First-principles data

When infinite-layer SrCuO2 (space group P4/mmm) is calculated with optB88-vdW, the average DOS within approximately ±0.4 eV of the Fermi level is 0.205 states/eV per atom.
When C substituting for N in Al4NPAs2 (space group Pmm2) (1 in 4) is calculated with MACE-MPA-0 (machine-learned potential), the substitution energy E_sub is 2.47 eV.
When the (010) facet of orthorhombic Na3Sr2CaSb2Bi (space group Amm2) (20.9 Å film) is calculated with PET-OMat-S (machine-learned potential), the surface energy γ is 0.53 J/m².
We ran DFT (PBEsol) on As on the Mo site (As_Mo) in A15 Mo3Ge (space group Pm-3n) (1 in 24) and found that its length of lattice vector a is 4.913 Å, its mean dopant–neighbour distance over the 14 closest atoms is 2.877 Å and its relative change in volume per atom is 0.552 %.
We ran r2SCAN+D3(BJ)-ATM on tetragonal Sc2PdAg (space group P4/mmm) and found that its average volume per atom is 18.7 Å3/atom.
We ran HSE06+D3(BJ) on monoclinic ordered NbMoS1.5Se2.5 (space group Cm) (remark: doubtful: it includes the strain energy of another functional's geometry) and found that its ΔHf is -0.97 eV per atom.
When a neutral vacancy on the Al sublattice (V_Al) in hexagonal Mg6ZnAl (space group P-6m2) (48-atom cell) is calculated with DFT (PBEsol) (remark: doubtful), the average DOS within approximately ±0.4 eV of the Fermi level is 0.361 states/eV per atom.
When cubic MgZrPtPd (space group F-43m) is calculated with DFT (PBEsol), the average volume per atom is 16.9 Å3/atom.